Simulation summary

## CuAl3As2Se2 (space group P-4m2)
r2SCAN meta-GGA results
second-order elastic constant C<sub>11</sub>: 136 GPa
second-order elastic constant C<sub>12</sub>: 31.7 GPa
second-order elastic constant C<sub>13</sub>: 56.8 GPa
second-order elastic constant C<sub>33</sub>: 104 GPa
second-order elastic constant C<sub>44</sub>: 47.0 GPa
second-order elastic constant C<sub>66</sub>: 24.2 GPa

## Bi<sub>2</sub>TiO<sub>5</sub> (space group Cmc2<sub>1</sub>)
r2SCAN meta-GGA results
second-order elastic constant C<sub>11</sub>: 89.2 GPa
second-order elastic constant C<sub>12</sub>: 43.2 GPa
second-order elastic constant C<sub>13</sub>: 8.5 GPa
second-order elastic constant C<sub>22</sub>: 99.1 GPa
second-order elastic constant C<sub>23</sub>: -3.6 GPa
second-order elastic constant C<sub>33</sub>: 83.4 GPa

## MgZnGeO4 (space group P4122)
r2SCAN meta-GGA results
second-order elastic constant C<sub>11</sub>: 315 GPa
second-order elastic constant C<sub>12</sub>: 87.5 GPa
second-order elastic constant C<sub>13</sub>: 141 GPa
second-order elastic constant C<sub>33</sub>: 248 GPa
second-order elastic constant C<sub>44</sub>: 117 GPa
second-order elastic constant C<sub>66</sub>: 59.1 GPa

## AlBS<sub>3</sub> (space group Cmc2<sub>1</sub>)
r2SCAN+rVV10 and r2SCAN results
second-order elastic constant C<sub>44</sub>: 8.0 GPa
second-order elastic constant C<sub>55</sub>: 68.1 GPa
second-order elastic constant C<sub>66</sub>: 16.4 GPa

## MgAl<sub>2</sub>Te<sub>2</sub>Se<sub>2</sub> (space group C2)
r2SCAN+rVV10 and r2SCAN results
second-order elastic constant C<sub>46</sub>: -0.3 GPa

## Mg<sub>2</sub>MnSe<sub>3</sub> (space group Imm2)
r2SCAN+rVV10 and HSE06 results
second-order elastic constant C<sub>44</sub>: 23.4 GPa
second-order elastic constant C<sub>55</sub>: 23.6 GPa
second-order elastic constant C<sub>66</sub>: 9.1 GPa

## ZnBeTe<sub>2</sub> (space group Pmc2<sub>1</sub>)
r2SCAN+rVV10 and r2SCAN results
second-order elastic constant C<sub>44</sub>: 26.8 GPa
second-order elastic constant C<sub>55</sub>: 26.3 GPa
second-order elastic constant C<sub>66</sub>: 31.3 GPa

## Zr<sub>2</sub>Se<sub>3</sub>S (space group Pmn2<sub>1</sub>)
r2SCAN+rVV10 and r2SCAN results
second-order elastic constant C<sub>44</sub>: 6.5 GPa
second-order elastic constant C<sub>55</sub>: 7.0 GPa
second-order elastic constant C<sub>66</sub>: 47.1 GPa

## Sr<sub>3</sub>La(CN<sub>2</sub>)<sub>2</sub>F<sub>5</sub> (space group Cm)
r2SCAN meta-GGA results
second-order elastic constant C<sub>11</sub>: 131 GPa
second-order elastic constant C<sub>12</sub>: 53.1 GPa
second-order elastic constant C<sub>13</sub>: 49.8 GPa
second-order elastic constant C<sub>22</sub>: 139 GPa
second-order elastic constant C<sub>23</sub>: 75.0 GPa
second-order elastic constant C<sub>33</sub>: 124 GPa

## BaCaAs<sub>2</sub> (space group P-6m2)
r2SCAN+rVV10 and r2SCAN results
second-order elastic constant C<sub>11</sub>: 77.7 GPa
second-order elastic constant C<sub>12</sub>: 34.0 GPa
second-order elastic constant C<sub>13</sub>: 22.9 GPa
second-order elastic constant C<sub>33</sub>: 82.7 GPa
second-order elastic constant C<sub>44</sub>: 29.2 GPa

## NbV<sub>3</sub>O<sub>8</sub> (space group Cm)
r2SCAN+U and HSE06 results
second-order elastic constant C<sub>11</sub>: 252 GPa
second-order elastic constant C<sub>12</sub>: 112 GPa
second-order elastic constant C<sub>13</sub>: 128 GPa
second-order elastic constant C<sub>22</sub>: 305 GPa
second-order elastic constant C<sub>23</sub>: 101 GPa
second-order elastic constant C<sub>33</sub>: 264 GPa

## wurtz-stannite Ag<sub>2</sub>MnSnS<sub>4</sub>
r2SCAN and PBEsol+U results
second-order elastic constant C<sub>44</sub>: 12.0 GPa
second-order elastic constant C<sub>55</sub>: 11.7 GPa
second-order elastic constant C<sub>66</sub>: 11.2 GPa

## wurtz-stannite Ag<sub>2</sub>CdSnS<sub>4</sub>
r2SCAN+rVV10 and r2SCAN results
second-order elastic constant C<sub>44</sub>: 10.7 GPa
second-order elastic constant C<sub>55</sub>: 10.7 GPa
second-order elastic constant C<sub>66</sub>: 10.0 GPa

## TiIrZnAl (space group F-43m)
r2SCAN meta-GGA results
second-order elastic constant C<sub>11</sub>: 205 GPa
second-order elastic constant C<sub>12</sub>: 175 GPa
second-order elastic constant C<sub>44</sub>: 122 GPa

## HgCdS2 (space group Pna21)
r2SCAN+rVV10 and r2SCAN results
second-order elastic constant C<sub>11</sub>: 82.6 GPa
second-order elastic constant C<sub>12</sub>: 55.3 GPa
second-order elastic constant C<sub>13</sub>: 48.1 GPa
second-order elastic constant C<sub>22</sub>: 82.1 GPa
second-order elastic constant C<sub>23</sub>: 48.0 GPa
second-order elastic constant C<sub>33</sub>: 93.9 GPa

## Ag2SnSe2S (space group Cmc21)
r2SCAN+rVV10 and r2SCAN results
second-order elastic constant C<sub>11</sub>: 49.7 GPa
second-order elastic constant C<sub>12</sub>: 43.0 GPa
second-order elastic constant C<sub>13</sub>: 36.2 GPa
second-order elastic constant C<sub>22</sub>: 70.6 GPa
second-order elastic constant C<sub>23</sub>: 42.2 GPa
second-order elastic constant C<sub>33</sub>: 80.1 GPa

## strontium cobalt vanadate (space group I4<sub>1</sub>cd)
r2SCAN+U and HSE06 results
second-order elastic constant C<sub>11</sub>: 157 GPa
second-order elastic constant C<sub>12</sub>: 67.0 GPa
second-order elastic constant C<sub>13</sub>: 64.2 GPa
second-order elastic constant C<sub>33</sub>: 144 GPa
second-order elastic constant C<sub>44</sub>: 48.3 GPa
second-order elastic constant C<sub>66</sub>: 43.1 GPa

## InAlCrF<sub>6</sub> (space group C2)
r2SCAN+U and HSE06 results
second-order elastic constant C<sub>11</sub>: 68.8 GPa
second-order elastic constant C<sub>12</sub>: 42.2 GPa
second-order elastic constant C<sub>13</sub>: 21.6 GPa
second-order elastic constant C<sub>22</sub>: 74.3 GPa
second-order elastic constant C<sub>23</sub>: 21.0 GPa
second-order elastic constant C<sub>33</sub>: 36.6 GPa

## YBiCu2O2S2 (space group P4mm)
r2SCAN meta-GGA results
second-order elastic constant C<sub>11</sub>: 189 GPa
second-order elastic constant C<sub>12</sub>: 65.0 GPa
second-order elastic constant C<sub>13</sub>: 65.1 GPa
second-order elastic constant C<sub>33</sub>: 122 GPa
second-order elastic constant C<sub>44</sub>: 32.9 GPa
second-order elastic constant C<sub>66</sub>: 49.0 GPa

## ZnMnS<sub>2</sub> (space group P3m1)
r2SCAN and HSE06 results
second-order elastic constant C<sub>11</sub>: 101 GPa
second-order elastic constant C<sub>12</sub>: 50.3 GPa
second-order elastic constant C<sub>13</sub>: 47.7 GPa
second-order elastic constant C<sub>33</sub>: 127 GPa
second-order elastic constant C<sub>44</sub>: 20.7 GPa
second-order elastic constant C<sub>14</sub>: -0.5 GPa

## defect chalcopyrite HgAl<sub>2</sub>Te<sub>4</sub>
r2SCAN+rVV10 and r2SCAN results
second-order elastic constant C<sub>11</sub>: 49.2 GPa
second-order elastic constant C<sub>12</sub>: 21.7 GPa
second-order elastic constant C<sub>13</sub>: 28.3 GPa
second-order elastic constant C<sub>33</sub>: 49.3 GPa
second-order elastic constant C<sub>44</sub>: 26.7 GPa
second-order elastic constant C<sub>66</sub>: 23.2 GPa

## half-Heusler HfIrSb (space group F-43m)
r2SCAN meta-GGA results
second-order elastic constant C<sub>11</sub>: 265 GPa
second-order elastic constant C<sub>12</sub>: 122 GPa
second-order elastic constant C<sub>44</sub>: 83.3 GPa

## barium carbonate (space group R3m)
r2SCAN meta-GGA results
second-order elastic constant C<sub>11</sub>: 124 GPa
second-order elastic constant C<sub>12</sub>: 44.6 GPa
second-order elastic constant C<sub>13</sub>: 35.9 GPa
second-order elastic constant C<sub>33</sub>: 36.0 GPa
second-order elastic constant C<sub>44</sub>: 20.0 GPa
second-order elastic constant C<sub>14</sub>: -6.5 GPa

## Lu<sub>3</sub>Y<sub>13</sub>O<sub>24</sub> (space group C2)
r2SCAN meta-GGA results
second-order elastic constant C<sub>46</sub>: -0.4 GPa

## Zr3Pd4Sb4 (space group I-42m)
r2SCAN meta-GGA results
second-order elastic constant C<sub>11</sub>: 161 GPa
second-order elastic constant C<sub>12</sub>: 88.1 GPa
second-order elastic constant C<sub>13</sub>: 86.1 GPa
second-order elastic constant C<sub>33</sub>: 160 GPa
second-order elastic constant C<sub>44</sub>: 51.2 GPa
second-order elastic constant C<sub>66</sub>: 57.2 GPa

## La<sub>3</sub>AgGeS<sub>7</sub> (space group P6<sub>3</sub>)
r2SCAN meta-GGA results
second-order elastic constant C<sub>11</sub>: 108 GPa
second-order elastic constant C<sub>12</sub>: 37.0 GPa
second-order elastic constant C<sub>13</sub>: 47.2 GPa
second-order elastic constant C<sub>33</sub>: 109 GPa
second-order elastic constant C<sub>44</sub>: 33.8 GPa

## BaSnS<sub>2</sub> (space group Pm)
r2SCAN+rVV10 and r2SCAN results
second-order elastic constant C<sub>46</sub>: 1.0 GPa

## BaAu<sub>2</sub>GeSe<sub>2</sub>S<sub>2</sub> (space group C2)
r2SCAN+rVV10 and r2SCAN results
second-order elastic constant C<sub>46</sub>: -1.8 GPa

## CaLaAsS (space group R3m)
r2SCAN+rVV10 and r2SCAN results
second-order elastic constant C<sub>11</sub>: 116 GPa
second-order elastic constant C<sub>12</sub>: 34.9 GPa
second-order elastic constant C<sub>13</sub>: 40.1 GPa
second-order elastic constant C<sub>33</sub>: 95.3 GPa
second-order elastic constant C<sub>44</sub>: 45.6 GPa
second-order elastic constant C<sub>14</sub>: 9.0 GPa

## trigermanium tetranitride (space group I-43d)
r2SCAN meta-GGA results
second-order elastic constant C<sub>11</sub>: 292 GPa
second-order elastic constant C<sub>12</sub>: 164 GPa
second-order elastic constant C<sub>44</sub>: 163 GPa

## Ca<sub>2</sub>MnAs<sub>2</sub> (space group Cmc2<sub>1</sub>)
r2SCAN and PBEsol+U results
second-order elastic constant C<sub>11</sub>: 104 GPa
second-order elastic constant C<sub>12</sub>: 37.2 GPa
second-order elastic constant C<sub>13</sub>: 32.8 GPa
second-order elastic constant C<sub>22</sub>: 85.0 GPa
second-order elastic constant C<sub>23</sub>: 33.9 GPa
second-order elastic constant C<sub>33</sub>: 68.8 GPa

## La<sub>3</sub>CuO<sub>6</sub> (space group Cmc2<sub>1</sub>)
r2SCAN and HSE06 results
second-order elastic constant C<sub>44</sub>: 28.8 GPa
second-order elastic constant C<sub>55</sub>: 30.2 GPa
second-order elastic constant C<sub>66</sub>: 31.6 GPa